First-principles data

Va(Sn)⁰ in rhombohedral magnesium hafnium tin oxide Mg₂HfSnO₆ [R3] (40-atom simulation cell) was studied in PBEsol+SOC, where its net spin moment of the cell equals 3.997 μB, its largest spin moment on one atom equals 0.572 μB and its largest orbital moment on one atom, in size equals 0.006 μB.

Within GGA-PBEsol, Va(O)⁰ (site 5 of 8) in monoclinic lithium vanadium oxide LiV₃O₈ [P2₁/m] (48-atom simulation cell) (remark: doubtful: the moment doesn't fit the electron count, so bands are partly filled on this k-mesh) is found to have a net spin moment of the cell of 1.333 μB and a largest spin moment on one atom of 0.254 μB.

Mo(Sc) (site 1 of 2) in orthorhombic scandium sulfide Sc₂S₃ [Fddd] (on 1 of 16 sublattice sites) was studied in r²SCAN+D3(BJ), where its net spin moment of the cell equals 3 μB and its largest spin moment on one atom equals 2.072 μB.

Er(Cd) in NaCl-type CdSe (on 1 of 16 sublattice sites) was studied in PBEsol+U, where its net spin moment of the cell equals 2.771 μB and its largest spin moment on one atom equals 2.618 μB.

Mn substituting for Ta in ZnTa2O6 [P42/mnm] (1 in 8) was studied in GGA-PBEsol, where its net spin moment of the cell equals 2.075 μB and its largest spin moment on one atom equals 2.153 μB.

Va(In)⁰ (site 2 of 5) in rhombohedral indium gallium arsenide In₅Ga₂As₇ [R3m] (42-atom simulation cell) was studied in r²SCAN+D3(BJ)-ATM (remark: doubtful: the moment doesn't fit the electron count, so bands are partly filled on this k-mesh), where its net spin moment of the cell equals 0.556 μB and its largest spin moment on one atom equals 0.127 μB.

Within r²SCAN+rVV10, Va(Bi)⁰ (12-fold site) in tetragonal barium bismuth oxide Ba₅Bi₂O₂ [P4/mmm] (36-atom simulation cell) (remark: doubtful: the moment doesn't fit the electron count, so bands are partly filled on this k-mesh) is found to have a net spin moment of the cell of 0.505 μB and a largest spin moment on one atom of 0.009 μB.

Within WC, Ba substituting for Rb in CsRbBr2F2 [I4mm] (1 in 5) is found to have a net spin moment of the cell of 1 μB and a largest spin moment on one atom of 0.324 μB.